hybrid DFT (HSE06) predicts that CaZn2AlSi (space group I-4m2) (remark: without LO-TO splitting) has a highest optical phonon frequency at Γ of 266 1/cm.

DFT (r2SCAN) gives hafnium lead oxide (Hf<sub>3</sub>PbO<sub>8</sub>) (space group Immm) (-2% biaxial strain in the (001) plane) a unit-cell edge length a of 6.400 Å, a cell length b of 6.736 Å, a unit-cell edge length c of 6.970 Å, a density of 9.624 g/cc, a ⟨d<sub>NN</sub>⟩ of 2.068 Å and a minimum first-shell coordination distance d<sub>min</sub> of Hf of 2.056 Å.

DFT (LDA) predicts that La<sub>3</sub>SbBi<sub>2</sub> (space group P-3m1) has an electronic DOS in a window of about ±0.2 eV centered on the Fermi energy of 0.156 states/eV per atom, a G<sub>Hill</sub> of 30.89 GPa, a polycrystalline Young's modulus (Hill) of 78.67 GPa, a C<sub>11</sub> of 97.62 GPa, a C<sub>12</sub> of 29.80 GPa and a C<sub>13</sub> of 46.26 GPa.

DFT (LDA) gives In<sub>2</sub>GaN<sub>2</sub>As (space group P3m1) (+4.5% shear strain between [1-100] and [11-20]) an electronic DOS in a window of about ±0.2 eV centered on the Fermi energy of 0.093 states/eV per atom, a strain energy of 5.946 meV atom⁻¹ and a shearing stress of 2.333 GPa.

DFT (r2SCAN) predicts that Ti<sub>2</sub>SiC (space group R3m) has an electronic DOS in a window of about ±0.2 eV centered on the Fermi energy of 0.430 states/eV per atom and a Fermi velocity averaged over the Fermi surface of 4.744 10⁵ m/s.

HSE03 predicts that MgCdSeS (space group Pmm2) has a cell volume per atom of 20 Å³/atom.

DFT (r2SCAN) gives strontium lanthanum tantalum oxide (Sr<sub>2</sub>LaTaO<sub>6</sub>) (space group R-3) an ε(0) of 43. As measured, Sr(La0.5Ta0.5)O3 (alloy, P21/c) has a static permittivity of 27.1 (ceramic, at 8.4 GHz).

DFT (r2SCAN) gives lanthanum rhodium hydride (LaRhH<sub>6</sub>) (space group R-3m) a C<sub>13</sub> of 38.84 GPa, a C<sub>33</sub> of 110.9 GPa, a C<sub>44</sub> of 39.22 GPa, a Poisson's ratio (Voigt–Reuss–Hill average) of 0.237, a longitudinal sound velocity v<sub>l</sub> (polycrystalline) of 4.843 km s⁻¹ and a polycrystalline shear wave velocity of 2.844 km s⁻¹.

CHGNet 0.3.0 (machine-learned potential) gives Hf<sub>3</sub>BN<sub>2</sub> (space group Immm) (-0.75% biaxial strain in the (001) plane) (remark: without LO-TO splitting) a highest optical phonon frequency at Γ of 561 1/cm.

DD-RSH-CAM predicts that K2NiF4-type Ba<sub>2</sub>SnO<sub>4</sub> (-0.8% biaxial strain in the (001) plane) has a theoretical band-gap energy of 5.8 eV.

HSE06+BSE predicts that calcium bromide (CaBr<sub>2</sub>) (space group Fm-3m) has a n(589 nm) with excitonic effects of 2.089.

DFT (PBEsol) predicts that Hf4Ru (space group I4/m) has an electronic DOS in a window of about ±0.2 eV centered on the Fermi energy of 1.071 states/eV per atom, a G<sub>Hill</sub> of 60.73 GPa, a polycrystalline Young's modulus (Hill) of 158.1 GPa, a C<sub>11</sub> of 202.4 GPa, a C<sub>12</sub> of 100.7 GPa and a C<sub>13</sub> of 90.07 GPa.

PBEsol+SOC predicts that the Ru-Ni compound RuNi<sub>3</sub> (space group I4/mmm) has an electronic DOS in a window of about ±0.2 eV centered on the Fermi energy of 1.577 states/eV per atom.

mBEEF predicts that magnesium zinc selenide (Mg<sub>4</sub>ZnSe<sub>5</sub>) (space group R3m) (at 3 GPa) (remark: doubtful: the cell isn't fully relaxed) has a cell volume per atom of 24 Å³/atom.

DFT (PBEsol) gives NbCr<sub>2</sub>C<sub>2</sub>N (space group Amm2) (on the lattice of NbW2C2N) an electronic DOS in a window of about ±0.2 eV centered on the Fermi energy of 0.344 states/eV per atom.

hybrid DFT (HSE06) predicts that indium phosphide (InP) has a theoretical band-gap energy of 1.4 eV. Experiment gives it a band gap of 1.35 eV (cubic (-43m)).